Simulation summary

Crystal & Symmetry & Case & Functional & Total energy per atom referenced to zero strain [meV atom⁻¹] & Average in-plane stress (tensile positive) [GPa] \\
\hline
Ge9Si & R3m & -1.5% biaxial strain in the (10-10) plane & GFN1-xTB (tight binding) & 4.525 & -2.030 \\